Calculated properties

According to r²SCAN, PrAgOSe (P4/nmm) has an electrons per atom (filled shells, Se 4p) of 4.9 and a band centre from the valence band top (filled shells, Se 4p) of -2.34 eV.